DFT results

amorphous InGaZnO4 of low density (4.75 g/cm³), O atom (neighbours Ga at 1.81 Å (which has 4 O), Ga at 1.89 Å (4 O), Zn at 2.04 Å (4 O)), defect-free, quenched sample 4, 1 eV broadening, energy scale calibrated to ZnO's measured peak / r2SCAN with a full core hole (remark: such values missed their lab check; a learned potential made the glass) / O K-edge XANES onset energy at σ = 0.25 Mb: 532.03 eV / center of mass of the O K-edge XAS spectrum between 528 and 548 eV: 538.53 eV / E_peak of the O K-edge absorption (single peak): 534.5 eV